First-principles data

With scalar-relativistic MP2, we obtain for the Pd–I pair (neutral atoms, isolated) (lowest potential curve found, separated-atom asymptote set to zero) (remark: not checked against measurements) an interaction energy (1.6 Å apart) of 16.18 eV, an interaction energy (1.8 Å apart) of 4.637 eV, an interaction energy (2 Å apart) of 0.300 eV and an interaction energy (2.2 Å apart) of -1.298 eV. Calculations on an O atom (in C2H8NOSi; bonded to H and Si; accepting an H bond from O, donating an H bond to O) of the adsorbed product of the step O-SiH(NMe2)2* + H2O → O-SiH(NMe2)(OH)* + HNMe2 (earlier: SiH(NMe2)3 binds at O-H and loses NMe2 as HNMe2) on SiO₂ (amorphous, 4.1 surface OH per nm²) (adsorbed at a surface density of 0.69 × 10¹⁴ per cm²) with PBEsol ΔSCF on r2SCAN+rVV10 geometries (remark: not checked against measurements; one small patch, and a learned potential made the glass; the surface is metastable, as it has a lower form; the product may have lower forms) yield a core-level O 1s binding-energy shift (relative to O bonded to 2 H in gaseous H2O) of -1.87 eV. Calculations on gaseous Ir(iPr-amd)(CO) (name: carbonyl(N,N'-diisopropylacetamidinato)iridium) with ωB97M-V//ωB97X-D3(BJ) (remark: not checked against measurements) yield a vertical ionization energy of 6.83 eV, an adiabatic ionization energy of 6.56 eV, a vertical electron affinity of 0.68 eV, an adiabatic electron affinity of 1.18 eV and an anion vertical detachment energy of 1.66 eV. Calculations on Ru self-diffusion along the coincidence interface of Ru(0001) with β-Si3N4(0001) (25:3 heterointerface supercell, azimuthal angle 30°, misfit strain of 2.6% and 2.6% accommodated in Si₃N₄) with RPBE (remark: the same calculation in r2SCAN missed its lab check; an idealized interface) yield a formation energy of the Ru vacancy of 0.94 eV and a formation energy of the Ru self-interstitial of 1.76 eV. Calculations on an In atom (with a share of the trapped electrons; neighbours O at 2.09, 2.22, 2.25 and 2.26 Å; nearest metal In at 2.68 Å; 2.05 Å from the defect) at an O vacancy (charge 0; the missing O was bonded to 3 In and 1 Ga; nearest metals In at 1.5 Å, In at 2.1 Å, In at 2.4 Å, Ga at 2.8 Å and In at 3.7 Å) in a-InGaZnO₄ (cooling rate 270 K/ps) with HSE06 ΔSCF on r2SCAN geometries (remark: not checked against measurements; a learned potential made the glass) yield a core-level In 3d binding-energy shift (relative to its element's mean in the defect-free film) of -0.07 eV. With r2SCAN+rVV10, we obtain for the band of the N-C stretch of CH2 bonded to C and N (mixed with the N-C stretch of CH3 bonded to N; skeletal bend at Hf bonded to three N and Si; 3 modes per cell) at the reacting site after the step Si-H* + Hf(NEtMe)4 → Si-Hf(NEtMe)3* + HNEtMe on Si(111), with one H on each top Si atom (1.2 nm² cell) (remark: the product may have lower forms) a mean length of the stretching bonds of 1.454 Å, a Cartesian force constant between the bond's two atoms (along the bond) of 18.9 eV/Å² and a share of the named motion in the band of 25 %. With PBE0-D3(BJ) on r2SCAN+rVV10 geometries, we obtain for the reaction Si-OH + H2O → Si-OH + H2O of one molecule with one Si-OH bond in SiO₂ (amorphous, Si:OH = 6:1, model formula Si₃₆O₇₅H₆) (scission of one typical 1.62 Å bond, first shell of attacked Si: 4 O, of departing O: 1 H + 1 Si, O-centered angle involving this bond 118°) (remark: the glass is a bond-switching model) a computed gap of the cell at Γ (before the molecule comes) of 8.20 eV, a computed gap of the cell at Γ (with the molecule beside it, before it reacts) of 7.92 eV and a computed gap of the cell at Γ (in the product) of 8.19 eV. Calculations on an ordered monolayer of the thiol C18H38S (R-SH → RS* + ½ H2, R = octadecyl) on (111) face of bare copper (Γ = 4.55 molecules nm⁻², 1/cell) with r2SCAN+rVV10 on rev-vdW-DF2 geometries (remark: not checked against measurements; without the metal adatoms that real thiolates bind) yield a reaction energy per molecule (from the uncoated surface and the gas, negative if favourable) of -2.80 eV. With HISS, we obtain for a silicon divacancy in 4H-silicon carbide [P6₃mc] (kk configuration on Si sites, total magnetic moment 3 μ_B for q = -1 and 4 μ_B for q = -2) (remark: the same atoms are lower as another defect; the spin is unsure; the pair isn't bound at some charges; one vibration describes it poorly; such values missed their lab check) a Huang Rhys factor (charge -1, from the geometry of charge -2) of 2.7, an effective phonon energy (charge -1, along the -1/-2 configuration coordinate) of 43 meV and an effective phonon energy (charge -2, along the -1/-2 configuration coordinate) of 45 meV. Calculations on Gd-doped wurtzite GaN with Gd on 16.7% of cation sites ((0001) epitaxial film, biaxial strain of -3%, alloy modelled by one Ga₄₀Gd₈N₄₈ SQS, spatially uniform P reversal passing through hexagonal BN-like layers) with r2SCAN+rVV10 (remark: not checked against measurements) yield a switching barrier of 547.7 meV per formula unit and an energy of the reversed state relative to the start, with the dopants left in place of 6.3 meV per formula unit. With r2SCAN ΔSCF on r2SCAN+rVV10 geometries, we obtain for a C atom (bonded to O and 2 C) of intact adsorbed acetone on Ir(111), with a quarter layer of O in fcc hollows (2×2) (coverage 0.98 per nm²) (remark: not checked against measurements) a core-level C 1s binding-energy shift (relative to C bonded to O and 2 C in gaseous acetone, after adding the adsorbate-free surface's work function) of -1.98 eV, an initial-state part of the C 1s shift (relative to C bonded to O and 2 C in gaseous acetone, after adding the adsorbate-free surface's work function) of 2.28 eV and a final-state (screening) part of the C 1s shift (relative to C bonded to O and 2 C in gaseous acetone, after adding the adsorbate-free surface's work function) of -4.26 eV. With r2SCAN + T-matrix and Boltzmann transport, we obtain for zinc-site tin in zincblende zinc selenide ([defect] = 1×10²⁰ cm⁻³, q = +2, ignoring scattering from mobile carriers) (remark: this method missed its lab check on dopants that give free carriers; the defect's scattering is probably a little low; the change in the bonds probably reaches beyond the atoms calculated) a lattice thermal conductivity at 300 K (free paths limited by boundaries to 20 nm) of 3.48 W/(m K), a lattice thermal conductivity at 300 K (free paths limited by boundaries to 100 nm) of 6.67 W/(m K) and a lattice thermal conductivity at 300 K (free paths limited by boundaries to 1000 nm) of 11.1 W/(m K). With harmonic transition-state theory on rev-vdW-DF2, we obtain for the reaction PH2* → PH* + H* on Co(0001) (remark: this method missed its lab check on barriers; the saddle is mainly another motion than the bond's breaking) a log10 of the forward rate constant in s⁻¹ (200 °C) of 10.5, a log10 of the forward rate constant in s⁻¹ (300 °C) of 10.9, a log10 of the forward rate constant in s⁻¹ (400 °C) of 11.2 and a log10 of the backward rate constant in s⁻¹ (300 °C, per site at unit coverages) of 7.2. With HSE06-D3(BJ)//r2SCAN+rVV10, we obtain for the reaction [C4H10O3P]H* + HfCp(NMe2)3 → [C4H10O3P]Hf(C5H5)(NMe2)2* + HNMe2 (HfCp(NMe2)3 = (cyclopentadienyl)tris(dimethylamido)hafnium) at a full inhibitor layer of butylphosphonic acid (bound by BuPO3H2 + OH* → PC4H10O3* + H2O; 3.3 per nm²) on a-HfO₂ with an OH site density of 6.7 sites/nm² (A = 1.19 nm² per cell) (remark: not checked against measurements; one patch of a glass that a learned potential made; the top may be a constrained point on the way into the layer) a transition-state energy (relative to the separated reactants) of -0.65 eV. Calculations on arsenic-site oxygen in cubic boron arsenide (q = -1, 2 unpaired spins, O relaxed off-site) with PBEsol (remark: from a small supercell, whose images affect the defect strongly) yield a distance from O to B (the 2 nearest B among the neighbors of O and of its starting site) of 1.43 Å, a stretching force constant between O and B (the 2 nearest B among the neighbors of O and of its starting site) of 16.3 eV/Å², a distance from O to B (the 3rd to 4th nearest B among the neighbors of O and of its starting site) of 2.78 Å and a stretching force constant between O and B (the 3rd to 4th nearest B among the neighbors of O and of its starting site) of 0.5 eV/Å². With optB88-vdW//rev-vdW-DF2, we obtain for cyclo[C(CHC)CHCHCHCH] adsorbed on Rh(111) precovered with 3.0 I per nm² (in-plane cell area 1.01 nm²) (remark: the same calculation in rev-vdW-DF2 missed its lab check on clean surfaces) a formation energy (against CH4(g) and H2(g)) of 6.64 eV and a change in adsorption energy from the clean surface (positive if weaker) of 0.42 eV. Calculations on the gas-phase ion-pair formation e⁻ + AlH(tBu) → Al(tBu)⁺ + H⁻ + e⁻ with PBE0-D3(BJ)//ωB97X-D3(BJ) (remark: not checked against measurements) yield a thermochemical threshold energy at 0 K of 8.28 eV. With RPBE//rev-vdW-DF2, we obtain for an adlayer of Al(CH3) on Ru(0001) (1.02 nm² cell) (remark: not checked against measurements) a mean formation energy per adsorbate (1.0 per nm², against Al(s), CH4(g) and H2(g)) of -0.64 eV, a mean formation energy per adsorbate (5.9 per nm², against Al(s), CH4(g) and H2(g)) of -0.75 eV, a mean formation energy per adsorbate (6.9 per nm², against Al(s), CH4(g) and H2(g)) of -0.72 eV, a mean formation energy per adsorbate (8.8 per nm², against Al(s), CH4(g) and H2(g)) of -0.48 eV, a mean formation energy per adsorbate (9.8 per nm², against Al(s), CH4(g) and H2(g)) of -0.29 eV and a mean formation energy per adsorbate (11.8 per nm², against Al(s), CH4(g) and H2(g)) of 0.24 eV. With r2SCAN+rVV10, we obtain for ClF3 adsorbed on β-Si3N4(0001) with 6.0 NH2 and 6.0 NH per nm² (coverage 0.67 per nm², reacted: split into F2Cl (unbound) and F (on N), 1 Cl-F bond opened) (remark: not checked against measurements; other products may be lower) a reactive adsorption energy from the gas (negative if exothermic) of -1.98 eV. Calculations on a substitutional selenium atom in diamond-cubic germanium with G0W0@r2SCAN + r2SCAN relaxation energies (remark: an unsure finite-size correction; spin-orbit coupling matters here, and is left out; not converged with the cell's size; not checked against measurements) yield a transition level above valence band (+1/0) of 0.66 eV. When Ge (Fd-3m) is measured, the defect level below the conduction band is 0.28 eV (for Se, 300 K, donor). Calculations on Ti at the coincidence interface of Cu(111) with N-terminated wurtzite AlN(000-1) (substituting for Cu 0.8 Å from the interface plane, one solute atom per 0.72 nm², matched at 13:9 surface cells, rotated by 13.9°, AlN strained by -2.2% and -2.2%) with r2SCAN (remark: not checked against measurements; an idealized interface, with no sites tried inside the AlN) yield a segregation energy from a substitutional site in bulk Cu (negative if bound) of -2.13 eV. With ωB97M(2)//PBE0-D3(BJ), we obtain for gaseous Ni(acnac)2 (acnac: 4-methylamino-3-penten-2-onato) (remark: a ground state's spin is unsure) an energy of the singlet relative to the triplet of -43.6 kJ/mol. With r2SCAN, we obtain for the 84 O atoms in amorphous oxide with a metal composition of In:Ga:Zn = 1:3:6 (defect-free, melt-quenched sample 4) (remark: such values missed their lab check; a learned potential made the glass) a mean size of the quadrupole coupling C_Q of ¹⁷O (over all) of 3.49 MHz, a mean size of the quadrupole coupling C_Q of ¹⁷O (over the 32 bonded to 3 metals) of 4.86 MHz and a mean size of the quadrupole coupling C_Q of ¹⁷O (over the 52 bonded to 4 metals) of 2.65 MHz. Calculations on the first transition state in the aqueous cleavage of the B-O bond of B(OH)2-OSi(OH)3 (a cluster model of borosilicate glass) by H3PO4 (3 further explicit waters, etchant at 1 mol/L, associative path; at this point: B-O forms) with B3LYP-D4/C-PCM yield a B-O distance (bond to the leaving group) of 1.400 Å, a magnitude of the imaginary frequency of 209 cm-1, a B-O distance (forming bond) of 1.972 Å and an angle between the forming bond and the bond to the leaving group of 100 degrees. With PBEsol (partly with r2SCAN force constants) + T-matrix and Boltzmann transport, we obtain for P on O's site in alpha-Al2O3 [R-3c] (charge +5, P relaxed off the site, like an interstitial beside a vacancy, no free-carrier scattering, 1e20 defects/cm³, averaged over directions) (remark: the same calculation in r2SCAN missed its lab check on dopants that give free carriers) a lattice thermal conductivity at 300 K (with only the defect's mass change) of 35.5 W/(m K). With r2SCAN, we obtain for an O atom (bonded to 2 In, 1 Ga and 1 Zn; 3.60 Å from the defect) at an O vacancy (charge 0; the missing O was bonded to 1 In, 1 Ga and 2 Zn; nearest metals Ga at 1.8 Å, Zn at 1.9 Å, Zn at 2.4 Å, In at 2.5 Å and In at 3.4 Å) in amorphous oxide with a metal composition of In:Ga:Zn = 3:1:2 (remark: such values missed their lab check; a learned potential made the glass) a quadrupole coupling C_Q of ¹⁷O of 1.05 MHz and a field-gradient asymmetry η of 0.58. With PBEsol, we obtain for a single W adatom on clean GaN(101̄0) (adsorption only, no surface reaction) (remark: the same calculation in r2SCAN+rVV10 missed its lab check) a binding energy against the free atom (positive if bound) of 4.93 eV. With PBEsol, we obtain for Ti migration by the interstitial mechanism in Si2N2O [Cmc21] (path: the lowest for long-range travel along one line, charge +2) (remark: a rival form or path lies close; the supercell may bias an open shell's anisotropy; not checked against measurements) a lowest principal value of the saddle's elastic dipole less the ground state's orientation average (positive if it expands the crystal) of 2.6 eV, a middle principal value of the saddle's elastic dipole less the ground state's orientation average (positive if it expands the crystal) of 3.3 eV and a highest principal value of the saddle's elastic dipole less the ground state's orientation average (positive if it expands the crystal) of 10.7 eV. With rev-vdW-DF2, we obtain for IrCp(CO)2 adsorbed on Si-terminated IrSi(011) (axes b < a < c) a zero-point energy change on adsorption of -0.02 eV, a net Bader charge on the adsorbate of -1.09 e, a work function change on adsorption (one adsorbate per 1.57 nm²) of 0.01 eV and a highest harmonic wavenumber of the adsorbate of 3108 cm-1. With scalar-relativistic ωB97M-V, we obtain for the As–Pd pair (neutral atoms, isolated) (lowest-lying state found, central collision (b = 0), energy in the centre-of-mass frame) (remark: not checked against measurements) a distance of closest approach (at 1000 eV) of 0.634 Å and a distance of closest approach (at 3000 eV) of 0.4579 Å. With HISS, we obtain for a C dangling bond (backed by three Si) near the interface of SiO2 on the polar faces of 4H-SiC (model 2) (1.0 Å into the 4H-SiC from interface 2, the C face, (000-1), of 4H-SiC against SiO2) (remark: one site in one model; the same calculation in HSE06 failed its lab check) an effective correlation energy U (charge 0) of 2.23 eV. Calculations on a surface O atom (bonded to 2 La, and to Hf of the adsorbate; 0.9 Å above the adsorbate-free surface's top heavy atom) beside the adsorbed product of the step HfCl4 → HfCl3* + Cl* on unfunctionalized (0001) face of hexagonal La₂O₃ (adsorbed at a surface density of 0.83 × 10¹⁴ per cm²) with HSE06 ΔSCF on r2SCAN+rVV10 geometries (remark: its lab check passed, but had no case like this; the substrate's O line converged slowly; the product may have lower forms; a little less sure, as it converged slowly) yield a core-level O 1s binding-energy shift (relative to the substrate's own line) of 1.29 eV.